formula	case	theory	remark	Bader atomic charge of the W atom taking part in the reaction, at the transition state [e]	Bader atomic charge of the C atom taking part in the reaction, at the transition state [e]	Bader atomic charge of the H atom taking part in the reaction, at the transition state [e]
clean (110) facet of W	reaction Hf(NMe2)4 → C8H23HfN4* + H* (by C-H scission; Hf(NMe2)4 = tetrakis(dimethylamido)hafnium) at a full inhibitor layer of bis(dimethylamino)dimethylsilane (bound by SiMe2(NMe2)2 → SiC4H12N* + C2H6N*; 1.3 per nm²), slab cell with a surface area of 1.48 nm²	r2SCAN+rVV10	an unconfirmed saddle; the inhibitors move aside, over an unknown barrier	0.20	0.28	-0.25